Simulation summary

DFT (PBEsol) run on RbSc5Te7Se (No. 8) finished: volume = 29.7 Å³/atom
HSE06 hybrid DFT run on Ca2Zn2In (No. 127), neutral oxygen interstitial defect, 30-atom cell, μi = μi(pure element) (remark: doubtful: it includes the strain energy of another functional's geometry) finished: defect formation energy = -3.30 eV